{"formula": "beta-silicon nitride", "case": "Hg-on-Si substitution, net spin 1 μB at charge -1 and 0 μB at charge -2", "xc": "HSE06 hybrid DFT", "remark": "such values missed their lab check", "relaxation energy (charge -1, from the geometry of charge -2) [eV]": 0.53, "Huang Rhys factor (charge -1, from the geometry of charge -2)": 7.4, "effective phonon energy (charge -1, along the -1/-2 configuration coordinate) [meV]": 55, "relaxation energy (charge -2, from the geometry of charge -1) [eV]": 0.57, "Huang Rhys factor (charge -2, from the geometry of charge -1)": 7.7, "effective phonon energy (charge -2, along the -1/-2 configuration coordinate) [meV]": 60}